[r2SCAN] Heusler Ni₂NbAl: formation energy per atom = -0.5 eV atom⁻¹
[r2SCAN+rVV10] AgI in F4̄3m, no. 216: formation energy per atom = -0.2 eV atom⁻¹; vs expt.: formation enthalpy = -14.91 kcal/mol (zinc blende (γ))